At the optB86b-vdW+SOC level, Ti3VS8 [Immm] (remark: doubtful: it includes the strain energy of another functional's geometry) shows an energy of mixing from TiS2 and VS2 in the P42/mnm structure of 15.12 meV/atom.